crystal, case, functional, remark, result
Mo(N(CH₃)₂) surface species on the (111) facet of Mo, -, rev-vdW-DF2, this method missed its lab check, "formation energy (against Mo(s), CH4(g), NH3(g) and H2(g)) 0.51 eV"
Zr(CH3)2Cp adsorbed on Si-terminated ZrSi2(021) (axes c < a < b), -, rev-vdW-DF2, this method missed its lab check, "formation energy (against Zr(s), CH4(g) and H2(g)) 4.32 eV"
Ru(0001) slab with adsorbed cyclo[C(CH(CH₃)₂)CH₂CH₂CH(CH₃)CH₂CH₂], -, RPBE//rev-vdW-DF2, "the same calculation in rev-vdW-DF2 missed its lab check; some starts fell apart, so it may be short-lived", formation energy (against CH4(g) and H2(g)) 9.98 eV
Ni(PF₃)₃ adsorbate on a Ni/Si-terminated NiSi(010) slab (bulk axes b < a < c), -, RPBE//rev-vdW-DF2, the same calculation in rev-vdW-DF2 missed its lab check; the surface itself rearranges, "formation energy (against Ni(s), HF(g), PH3(g) and H2(g)) -4.85 eV"
interstitial F in amorphous InGaZnO4, "at a site where it rests at charge -1 as a fluoride ion, with F bonded to Zn at 1.95 Å, Ga at 2.06 Å, Zn at 2.43 Å, Fermi level at the conduction band minimum, against ½F2", HSE06 (relaxed in HSE06), a learned potential made the glass; not checked against measurements; one site in one model; includes a lasting rearrangement of the glass, formation energy (charge -1) -3.11 eV
Al-terminated Al₃Ta(110) surface with adsorbed Al(CH₃CH(CH₂)CH₃)Br, -, optB88-vdW//rev-vdW-DF2, the same calculation in rev-vdW-DF2 missed its lab check, "formation energy (against Al(s), HBr(g), CH4(g) and H2(g)) 0.09 eV"
interstitial N₂ molecule in a-InGaZnO of composition In:Ga:Zn = 2:1:2, "mean over positions adjacent to cavities, electron chemical potential at the CBM, measured from N₂ gas", HSE06 (relaxed in HSE06), a learned potential made the glass; not checked against measurements; without dispersion, formation energy (charge 0) 1.26 eV
Mo(NH2)(CO)3 adsorbed on Mo/N-terminated β-Mo2N(001), -, rev-vdW-DF2, this method missed its lab check, "formation energy (against Mo(s), CH4(g), H2O(g), NH3(g) and H2(g)) 2.63 eV"
CH₃CH₂CH₂C* on Co(0001), -, RPBE//rev-vdW-DF2, the same calculation in rev-vdW-DF2 missed its lab check, formation energy (against CH4(g) and H2(g)) 3.80 eV
CH₃CH(CH₃)NC(CH₃)NC(CH₂)CH₂* on Cu(111), -, optB88-vdW//rev-vdW-DF2, the same calculation in rev-vdW-DF2 missed its lab check, "formation energy (against CH4(g), NH3(g) and H2(g)) 7.27 eV"
adsorbed SiF₂N(CH₃)₂ on Si-terminated NiSi₂(111), -, RPBE//rev-vdW-DF2, the same calculation in rev-vdW-DF2 missed its lab check, "formation energy (against CH4(g), NH3(g), SiH4(g), HF(g) and H2(g)) -0.20 eV"
amorphous indium zinc oxide (In:Zn = 5:1 in atomic ratio) with interstitial oxygen, "at a site where it rests at charge 0 as a peroxide ion, with O bonded to In at 2.31 Å, In at 2.36 Å, In at 2.42 Å, and O bonded to Zn at 2.06 Å, In at 2.20 Å, In at 2.39 Å, Fermi level at the conduction band minimum, against ½O2", DD-PBE0, "a learned potential made the glass; not checked against measurements, and a related check on crystals missed; a single hole may be bound too weakly; one site in one model; a lower form of another sort isn't counted", formation energy (charge -1) 0.50 eV